Crystal & Symmetry & Functional & Result & expt. \\
\hline
HoFe4Al8 & I4/mmm & GGA-PBE & lattice parameter a 8.687 Å; c-axis length 5.018 Å & - \\
ordered Hf0.5Ti0.5O2 & P2_12_12, orthorhombic & r²SCAN & lattice parameter a 4.699 Å; b 5.081 Å; c-axis length 5.624 Å; ρ_calc 7.181 g cm⁻³; mean nearest-neighbour (NN) spacing 1.956 Å & Hf0.5Ti0.5O2 (Pbcn): density 7.21 g/cm³ \\